RPBE gives CsCl-type LiMg (remark: +0.12 eV on another face) a RPBE adsorption energy difference ΔE_H − ΔE_CO of 0.41 eV.